DFT results

crystal; theory; remark; result
surface reaction BHOH_ads → BH_ads + OH_ads over Mo(111); harmonic transition-state theory on optB88-vdW//rev-vdW-DF2; the same calculation in rev-vdW-DF2 missed its lab check on barriers; "log10(k_f/s⁻¹) at 200 °C 8.7; log10(k_f/s⁻¹) at 300 °C 9.5; log10(k_f/s⁻¹) at 400 °C 10.1; log10 of the backward rate constant in site⁻¹ s⁻¹ at 300 °C and unit coverages 6.8"
elementary step cyclo[C(C(CH2)2)CCHC(CH3)CHCH]* + O* -> cyclo[C(C(CH)(CH2))CCHC(CH3)CHCH]* + OH* on the Ru(10-15) surface; harmonic transition-state theory on RPBE//rev-vdW-DF2; -; "log10 k_fwd (s⁻¹ per site, unit coverages) at 200 °C -0.1; log10 k_fwd (s⁻¹ per site, unit coverages) at 300 °C 2.3; log10 k_fwd (s⁻¹ per site, unit coverages) at 400 °C 3.9; log10 of the backward rate constant in site⁻¹ s⁻¹ at 300 °C and unit coverages 1.4"
CH2CF2* → CHCF2* + H* on Ir(111); harmonic transition-state theory on r2SCAN+rVV10//rev-vdW-DF2; the same calculation in rev-vdW-DF2 missed its lab check on barriers; "log10(k_f/s⁻¹) at 200 °C 11.1; log10(k_f/s⁻¹) at 300 °C 11.4; log10(k_f/s⁻¹) at 400 °C 11.6; log10 of the backward rate constant in site⁻¹ s⁻¹ at 300 °C and unit coverages 8.6; log10 of the reaction probability per incident gas molecule at 300 °C 0.0"
the reaction CH3C(O)2CHC(CH2)O* + O* → CH3C(O)2CC(CH2)O* + OH* on Rh(211); harmonic transition-state theory on rev-vdW-DF2; this method missed its lab check on barriers; "log10 k_fwd (s⁻¹ per site, unit coverages) at 200 °C -3.0; log10 k_fwd (s⁻¹ per site, unit coverages) at 300 °C -0.2; log10 k_fwd (s⁻¹ per site, unit coverages) at 400 °C 1.8; log10 of the backward rate constant in site⁻¹ s⁻¹ at 300 °C and unit coverages -1.8"
AlH(CH3)2Br* → Al(CH3)2Br* + H* on the Al-terminated Al3Ta(110) surface; harmonic transition-state theory on rev-vdW-DF2; this method missed its lab check on barriers; "log10(k_f/s⁻¹) at 200 °C 8.2; log10(k_f/s⁻¹) at 300 °C 8.8; log10(k_f/s⁻¹) at 400 °C 9.2; log10 of the backward rate constant in site⁻¹ s⁻¹ at 300 °C and unit coverages 9.7"
AlH(CH3)2F dissociation into AlH(CH3)F and CH3 on the Al-terminated (110) surface of γ-TiAl; harmonic transition-state theory on RPBE//rev-vdW-DF2; further bonds break past the saddle; "log10(k_f/s⁻¹) at 200 °C 5.0; log10(k_f/s⁻¹) at 300 °C 6.0; log10(k_f/s⁻¹) at 400 °C 6.8; log10 of the backward rate constant in site⁻¹ s⁻¹ at 300 °C and unit coverages 7.0"